t-phase Hf₀.₇₅Zr₀.₂₅O₂ (space group P42/nmc) with 6.25 cation% Ge, zero stress, one Hf₂₃Zr₇Ge₂O₆₄ special quasirandom structure (SQS); r²SCAN+rVV10; ECN(Ge) 4.0; d_mean(Ge), bond length 1.793 Å; ECN(Hf) 6.4; d_mean(Hf), bond length 2.125 Å; ECN(Zr) 6.7; d_mean(Zr), bond length 2.144 Å